First-principles data

Task: estimate the PBEsol result for PtGaGe (platinum gallium germanide) (F-43m, no. 216).
Answer: N(E) within ~0.2 eV of EF 0.331 states/eV per atom, average electron speed at the Fermi level 9.177 10⁵ m/s, modulus of rigidity (Hill average) 25.12 GPa, VRH Young's modulus 70.83 GPa, c11 157.1 GPa and c12 118.0 GPa

Q: What does r2SCAN give for cubic titanium(IV) sulfide (Fd-3m, no. 227) (ε_biax = -2.25% in the (110) plane) (remark: doubtful: differences from other cells or methods may come from unequal k-meshes, smearings or other settings)?
A: The wavenumber of the lowest-lying optical phonon at the Brillouin zone centre (negative if imaginary) is -52.50 cm⁻¹.